First-principles data

According to r2SCAN+rVV10, Mo(CO)6 adsorbed on pristine Si–Co–Si trilayer-terminated CoSi2(111) (slab cell with a surface area of 1.10 nm²) (remark: a lower, reacted state exists; includes a rearrangement of the surface; the adsorbed molecule has a nearly broken bond) has a shortest carbon–cobalt distance, from the molecule to the surface of 1.80 Å, a shortest oxygen–silicon distance, from the molecule to the surface of 1.74 Å, a shortest carbon–silicon distance, from the molecule to the surface of 1.97 Å, a Δd_max(Mo–C)/d_0 upon adsorption of 24 % and a net molecular charge in the adsorbed state (Bader partitioning) of -2.51 e. At the optB88-vdW//r2SCAN+rVV10 level, H2 adsorbed on a-Ta2O5/O-MoO2(acac)* with 4.7 OH nm⁻², formed via O-H* + MoO2(acac)2 → O-MoO2(acac)* + Hacac (slab cell with a surface area of 1.27 nm²) (remark: not checked against measurements; one patch of a glass that a learned potential made; the precursor's own reaction is doubtful; the reference surface relaxed to a lower form; the slab has a lower form) shows a molecular adsorption energy (negative if bound) of -0.14 eV. At the r2SCAN+rVV10 level, Mo(CO)6 adsorbed on a full inhibitor layer of hexafluoroacetylacetone (enol) (bound by Hhfac → C5HO2F6* + ½ H2; 2.8 per nm²) on bare TiN(100) (1.78 nm² cell) (remark: its electronic state is in doubt) shows a minimum interatomic distance between O of the adsorbed molecule and H of the inhibitor layer of 2.47 Å, a vertical distance of the precursor's Mo above the undisturbed layer's highest heavy atom of 2.8 Å and a net molecular charge in the adsorbed state (Bader partitioning) of 0.00 e. At the optB88-vdW//r2SCAN+rVV10 level, the reaction MoO2Cl2 → MoOCl2* + O* at a full inhibitor layer of butanethiol (bound by BuSH → C4H9S* + ½ H2; 5.9 per nm²), less one molecule per cell, on clean Mo(110) surface (slab cell with a surface area of 1.54 nm²) (remark: not checked against measurements) shows an energy change of reaction from isolated reactants to adsorbed products of -3.71 eV. According to ωB97M-V//r2SCAN+rVV10, the reaction C4H7O2* + H2 → nPrCOOH + H* at a full inhibitor layer of butanoic acid (bound by nPrCOOH + OH* → C4H7O2* + H2O; 3.4 per nm²) on amorphous SiO2 surface with an OH density of 4.1 nm⁻² (slab cell with a surface area of 1.45 nm²) (remark: r2SCAN+rVV10 missed its lab check on layers' densities and losses; one patch of a glass that a learned potential made; the slab has a lower form) has an energy change of reaction from isolated reactants to adsorbed products of 0.53 eV, a net reaction energy with reactants and products at infinite separation of 1.49 eV and a ΔE_des (gaseous product) of 0.96 eV. According to optB88-vdW//r2SCAN+rVV10, the reaction [C5H14NSi]* + MoO2Cl2 → Cl* + [C5H14NSi]MoO2Cl* at a full inhibitor layer of (dimethylamino)trimethylsilane (bound by SiMe3(NMe2) → SiC5H14N* + ½ H2; 1.9 per nm²) on clean Ir(111) surface (slab cell with a surface area of 1.59 nm²) (remark: not checked against measurements; an unconfirmed saddle) has an apparent activation energy relative to the separated reactants of 0.12 eV and a barrier height measured from the adsorbed state of 0.92 eV. At the transition-state theory on HSE06-D3(BJ)//r2SCAN+rVV10 level, the reaction N-H* + Ru(EtCp)2 → N-Ru(EtCp)* + EtCpH (Ru(EtCp)2 = bis(ethylcyclopentadienyl)ruthenium) on β-Si3N4(0001) with 6.0 Si-H and 6.0 NH per nm² (1.50 nm² cell, gas at 10 Pa) (remark: r2SCAN+rVV10 missed its lab check on sticking probabilities; other bonds change too; with estimated vibrations) shows a log10(r_net / s⁻¹) per site at 150 °C, competing reactions neglected of -29.0, a log10(r_net / s⁻¹) per site at 250 °C, competing reactions neglected of -23.7, a log10(r_net / s⁻¹) per site at 350 °C, competing reactions neglected of -20.0 and a log10(r_net / s⁻¹) per site at 450 °C, competing reactions neglected of -17.3. At the transition-state theory on rev-vdW-DF2//r2SCAN+rVV10 level, tricarbonyl(trimethylenemethane)ruthenium adsorbed on a full inhibitor layer of (dimethylamino)trimethylsilane (bound by SiMe3(NMe2) → SiC4H12N* + CH3*; 1.1 per nm²) on bare WC(0001), ending in W (0.88 nm² cell, gas at 10 Pa) (remark: not checked against measurements; with estimated vibrations) shows a log10 of the equilibrium fractional coverage by the intact molecule at 250 °C, ignoring reactions of 0.0.